Computed values

[hybrid DFT (HSE06)] Fe2Pd3Ni7 (Cmmm) (remark: doubtful: it includes the strain energy of another functional's geometry): formation energy = -0.2 eV per atom